CrAl4 (Im-3m)
functional: HSE06
remark: doubtful: the gap is so narrow that the bands may be inverted
electron effective mass m*: 0.09 m_0